compound, space group, case, theory, remark, result
RaSrCdSb₂, #36, "point defect Te_{Sb} (8-fold site), 1-in-12 replacement", HSE, -, theoretical widest gap near the Fermi level 0.856 eV; theoretical gap between filled and empty levels 0.000 eV
Sn₃O₄ (tritin tetraoxide), #14, "2D slab, 1-layer slab", r²SCAN+D3(BJ), -, mean electron effective mass 0.73 m_e
Y3Te2Se, I4/mmm, "(110) surface, 8.9 Å film", r²SCAN, -, mean distance to the nearest neighbour 2.861 Å; distance between the film's outermost nuclei 6.580 Å; shortest distance between two atoms 2.699 Å
FrInO₂(110) surface, #122, 15.7 Å thick layer, HISS, -, theoretical smallest direct gap 3.512 eV
WCr₃, -, "film, in (110) orientation,, ≈8-Å-thick layer", GGA-PBEsol, -, work function 4.90 eV
Rb₂MnHgCl₆, #139, "point defect S_{Cl}, 1-in-18 replacement", GGA-PBEsol, not the ground state, lattice constant a 7.206 Å; lattice constant c 10.27 Å; mean distance from the doped site to its 2 nearest neighbours 2.297 Å; change in volume per atom 0.252 %
Ru₂Co₁₁NiZn₂, #139, -, r²SCAN, doubtful: it includes the strain energy of another functional's geometry, formation energy 0.11 eV/atom
AgZnPS₄(100) surface, #82, 11.3 Å thick layer, HSE, -, electron affinity 3.18 eV
K₂UO₄ (potassium monouranate), #139, "neutral point defect V_{O} (2-fold site), 35-atom supercell", r²SCAN, -, net spin moment of the cell 2 μB; largest spin moment on one atom 1.161 μB
ordered Mg₀.₂Hg₀.₄Zn₀.₄S, #160, "neutral point defect V_{S} (site 1 of 5), relative to the pure elements, supercell of 30 atoms", r²SCAN+D3(BJ), -, formation energy 2.48 eV
ordered In₀.₈Ga₀.₂P₀.₄As₀.₆, #1, "neutral point defect Ga_{P} (next to 2 Ga and 2 In), relative to the pure elements, supercell of 30 atoms", r²SCAN, doubtful, formation energy 1.99 eV
Sc4CrCuC4, Cm, -, GGA-PBEsol, -, volume 13.2 Å³/atom
K2PtSb2, Cmcm, -, r²SCAN, -, mean electron effective mass 0.18 m_e
Fe6PtPdNi2, P4mm, "(110) surface, 7.5 Å film", BEEF-vdW, -, density of states within about 0.2 eV of the Fermi level 0.939 states/eV per atom; spin polarisation near the Fermi level -62.16 %; largest spin moment on one atom 3.055 μB
Pd2Ni6N, Fm-3m, -, r²SCAN, -, density of states within about 0.2 eV of the Fermi level 1.264 states/eV per atom
VAgAl₂, #123, "neutral point defect Al_{Ag}, 32-atom supercell", GGA-PBEsol, -, density of states within about 0.4 eV of the Fermi level 0.574 states/eV per atom
Sc₄RhPd₂Ga(101̄0) surface, #166, 6.7 Å thick layer, r²SCAN, -, work function 3.44 eV
SrSiO₃ (strontium metasilicate), #33, "(010) face, 5.6 Å thick layer", HSE, -, mean distance to the nearest neighbour 1.759 Å; distance between the film's outermost nuclei 3.680 Å; shortest distance between two atoms 1.579 Å
ZrTiFe2, P4/mmm, -, r²SCAN, -, volume 14.2 Å³/atom
Ti₅Ga₂N₃, #166, "point defect Hf_{Ti} (site 1 of 3), 20% Hf substitution", HSEsol, -, density of states within about 0.4 eV of the Fermi level 0.340 states/eV per atom
Co₄Ni₈Cu, #12, -, GGA-PBEsol, -, volume 10.5 Å³/atom
Cu₄GaP₁₀, #160, "point defect Ag_{Cu} (6-fold site), 1-in-8 replacement", r²SCAN, -, density of states within about 0.4 eV of the Fermi level 0.333 states/eV per atom
Rh₂Ni₃, -, "film, in (0001) orientation,, t_film ≈ 10 Å, surface ∥ parent {111}_cubic, outermost Ni → Cu", PBEsol+SOC, -, net magnetic moment 0.30 μB/atom
NiZn2O4, Imma, -, r²SCAN, -, density of states within about 0.4 eV of the Fermi level 0.314 states/eV per atom
Ti₂ZnGa, #123, "neutral point defect V_{Zn}, relative to the pure elements, supercell of 32 atoms", HSE, doubtful: it includes the strain energy of another functional's geometry, formation energy 2.15 eV
ZrPd6Si4, P-6m2, "Pt substituting for Pd (11-fold site), 1 in 36", SCAN+rVV10, -, density of states within about 0.4 eV of the Fermi level 0.372 states/eV per atom
Y2Sc3AlN6, C2, "neutral Al vacancy, 48-atom cell, from the pure elements", SevenNet-0 (machine-learned potential), -, formation energy 4.41 eV
La4RhGa3, Pmm2, "neutral Rh vacancy, 32-atom cell", GGA-PBEsol, -, density of states within about 0.4 eV of the Fermi level 1.031 states/eV per atom
Zr₂ZnIn(100) surface, #139, 8.7 Å thick layer, r²SCAN+SOC, -, density of states within about 0.2 eV of the Fermi level 0.896 states/eV per atom
Na₃HS₂O₈, #14, -, DFT-LDA, -, theoretical widest gap near the Fermi level 5.044 eV; theoretical gap between filled and empty levels 5.044 eV
ZrTaS₂Te₂, #156, "neutral point defect V_{Te} (next to 3 Ta), 24-atom supercell", r²SCAN+D3(BJ), -, mean outward shift of the defect site's first shell of neighbours 0.362 Å; largest shift of a host atom 0.445 Å
Pt₂In₃(101̄0) surface, #164, 3.9 Å thick layer, GGA-PBEsol, -, density of states within about 0.2 eV of the Fermi level 0.696 states/eV per atom